crystal	symmetry	method	bulk modulus B_0 [GPa]
orthorhombic VMoSi	Ima2, no. 46	PET-MAD-S 1.6 (machine-learned potential)	198
BaSrCu4O4	I-4m2	PET-OMAD-S (machine-learned potential)	75